compound; symmetry; functional; PBE0 band gap [eV]
ZnFeTi(PO4)3; R3c; PBE0; 4.94
orthorhombic scandium molybdate; -; PBE0; 5.91
Mo₂Bi₂₈O₄₇; P1; PBE0; 3.24